Simulation summary

crystal & functional & r(Mo-N), leaving ligand, reactant geometry [Å] & total Wiberg-Mayer bond index to the leaving ligand & reciprocal of the compliance constant of the bond that breaks [N/m] & net Bader charge on the leaving group in the reactant [e] & D$_{e}$ (frozen fragment geometries) [kJ mol⁻¹] \\
\hline
gas-phase reaction MoCl5(NMe2) → MoCl5 + NMe2 & PBE0-D3(BJ) & 1.948 & 1.10 & 282 & -0.03 & 247 \\
gas-phase reaction Mo(NEt2)5 → Mo(NEt2)4 + NEt2 & PBE0-D3(BJ) & 2.047 & 0.83 & 225 & -0.48 & 309 \\